{"compound": "hydroxylated α-cristobalite SiO2(101) (single silanols, 4.9 OH/nm²)", "system": "band of the O-H stretch of weakly hydrogen-bonded OH bonded to Si (the higher in wavenumber of 2 such; 2 modes per cell) at the reacting site before the step Sn-O-H* + HfCl4 → Sn-O-HfCl3* + HCl (earlier: SnCl4 binds at O-H and loses Cl as HCl, then H2O replaces the grafted group's Cl with OH, releasing HCl (three times)), 1.6 nm² cell", "method": "r2SCAN+rVV10", "remark": "such values missed their lab check in r2SCAN+rVV10", "harmonic wavenumber (intensity-weighted mean) [cm-1]": 3764, "harmonic wavenumber with D in place of H [cm-1]": 2741}
{"compound": "3C-SiC (space group F-43m) doped with 1.5×10²¹ cm⁻³ Be occupying 3.12% of the C sites", "system": "periodic array of neutral dopants, at the undoped r2SCAN lattice, site symmetry -42m, no spin-orbit coupling", "method": "HSE06 on r2SCAN geometries", "remark": "not checked against measurements; another form is close in energy, and other methods may prefer it; the valence band edge is ill-defined", "calculated mean energy of the lowest minority-spin Be p level in the gap (above the valence band edge) [eV]": 0.88, "calculated bottom of the lowest minority-spin Be p level in the gap (above the valence band edge) [eV]": 0.88, "calculated top of the lowest minority-spin Be p level in the gap (above the valence band edge) [eV]": 0.88, "filling of the lowest minority-spin Be p level in the gap [%]": 100, "share on Be of the lowest minority-spin Be p level in the gap [%]": 26}